TlEuOs₂O₈ (C2/c, no. 15) by DFT-r2SCAN → ⟨V_Bader⟩(Tl) 25.0 Å^3, ⟨V_Bader⟩(Eu) 15.3 Å^3, ⟨V_Bader⟩(Os) 10.3 Å^3, ⟨V_Bader⟩(O) 12.5 Å^3
CsEu2Cl5 (I4/mcm) by DFT-HSE06 → calculated bandgap 3.27 eV
SrPtGeO₅ (C2/c, no. 15) by DFT-r2SCAN → energy above the convex hull 34 meV/atom, cohesive energy 4.97 eV per atom, crystal density 7.02 g/cm^3, E_form (SOC) -1.790 eV per atom
C₁₆H₁₁N₅S₂ (P1̄, no. 2) by r2SCAN+rVV10 → C 2p electron count per atom (filled states) 2.7, occupied C 2p band center relative to the valence band maximum -5.18 eV, H 1s electron count per atom (filled states) 0.7, occupied H 1s band center relative to the valence band maximum -6.27 eV, N 2p electron count per atom (filled states) 3.5, occupied N 2p band center relative to the valence band maximum -4.51 eV
BaAg₂GeSe₂S₂ (C2, no. 5) by r2SCAN+rVV10 → Ag 4d electron count per atom (filled states) 9.8, occupied Ag 4d band center relative to the valence band maximum -4.03 eV, Ba 5p electron count per atom (filled states) 6.0, occupied Ba 5p band center relative to the valence band maximum -13.42 eV, Ge 4s electron count per atom (filled states) 1.2, occupied Ge 4s band center relative to the valence band maximum -10.92 eV
Sr6Au(CN2)2N3 (P21212) by DFT-r2SCAN → calculated bandgap 1.27 eV
Rb3CuO2 (P21/c) by r2SCAN shifted to the HSE06 gap → optical absorption edge at 1 μm⁻¹ (direct transitions only) 3.63 eV, calculated energy difference ΔE (absorption onset minus band gap) 0.57 eV, optical absorption edge at 10 μm⁻¹ (direct transitions only) 4.61 eV, direct contribution to the absorption coefficient at 589 nm 0.00 per μm, theoretical maximum power conversion efficiency of a 0.5 μm thick solar cell from direct absorption 1.1 %
NbF₅ (Pmc2₁, no. 26) by r2SCAN+rVV10 → hole effective mass along the c axis 19 mₑ, a-axis hole effective mass 20 mₑ
La₃Fe₄Al₂ (C2/m, no. 12) by DFT-r2SCAN → largest magnetic moment from the spin density integrated over an atomic sphere 2.73 μB
MgAu₂Zn₂Ga₂ (C2/m, no. 12) by DFT-r2SCAN → Ga 4p electron count per atom (filled states) 2.9, normalized first moment of the occupied Ga 4p projected density of states about E_F -3.74 eV
V5GaGe2 (I4/mcm) by DFT-r2SCAN → relative change in magnetic moment per unit volumetric strain, (dM/M)/(dV/V) 5.03, bulk modulus under hydrostatic loading 140 GPa
Y₄MgZn₃ (Pmmm, no. 47) by DFT-r2SCAN → mean Bader charge on yttrium atoms 1.37 e, mean Bader charge on magnesium atoms -0.26 e, mean Bader charge on zinc atoms -1.74 e